Calculated properties

crystal; space group; functional; mean electron effective mass [m_e]
Rb5CuCl6; C2/m; r2SCAN+rVV10; 0.48